Computed values

Compound	Space group	Method	Volume per atom [A^3/atom]
AgScTe$_{2}$	P-42$_{1}$m, #113	DFT (r2SCAN)	26.9